First-principles data

Compound & Symmetry & Theory & Volume [A^3/atom] \\
\hline
ordered KSn$_{0.5}$Ge$_{0.5}$O$_{2}$ & C2, monoclinic & SevenNet-0 (machine-learned potential) & 18 \\
In4GaSb5 & Imm2 & DFT-LDA & 32 \\